## freestanding HfO2 membrane with (001) faces and 6 cation layers, derived from the polar oIII polymorph (Pca2_1), polar c axis, 1×2 cell, 2 OH⁻ on the P+ face and 2 H⁺ on the P− face, 2 Nd_Hf + 1 V_O per 52 Å² cell, Nd in the outermost cation layer of the P+ face
PBEsol on r2SCAN+rVV10 geometries results
remark: the same calculation in r2SCAN+rVV10 missed its lab check; the doped film is only metastable with the dopants in the middle
segregation energy from the film's middle (negative if favorable): -0.531 eV per Nd